Calculated properties

formula, case, theory, remark, stable charge state across the a-In2O3 band gap [e]
substitutional carbon (C_O) with additional hydrogen near the a-HfO2/a-In2O3 heterointerface, 6.4 angstroms inside the In2O3 (amorphous) from interface 1, HISS, one site in one model; shallow levels aren't counted; includes a wider rearrangement of the stack, 7